Simulation summary

| Compound | System | Method | Remark | Vertical level above valence band of amorphous In3GaZn2O8 (charge +1 to 0) [eV] | Relaxation energy after the vertical transition (charge +1 to 0) [eV] | Vertical level above valence band of amorphous In3GaZn2O8 (charge 0 to +1) [eV] | Relaxation energy after the vertical transition (charge 0 to +1) [eV] | Mass-weighted displacement ΔQ between the charge states (+1/0) [amu^½ Å] |
|---|---|---|---|---|---|---|---|---|
| O vacancy in the vicinity of the a-In₃GaZn₂O₈/a-Al₂O₃ interface | 6.8 Å from interface 1 in a-In₃GaZn₂O₈, coordinated by 1 Ga, 1 In and 2 Zn | DFT-HSE06 | one site in one model; a metastable level; the glass itself may hold the carrier; includes a wider rearrangement of the stack; not converged with the cell's size; this method missed its lab check; includes rebonding | 2.78 | 0.70 | 1.05 | 1.04 | 14.7 |
| an O vacancy near the interface of amorphous HfO2 on amorphous In3GaZn2O8 | 0.4 Å into the amorphous HfO2 from interface 1, at a site bonded to 2 Hf + 1 In + 1 Zn | DFT-HSE06 | one site in one model; a metastable level; this method missed its lab check; includes rebonding | 2.64 | 0.96 | 0.58 | 1.10 | 9.0 |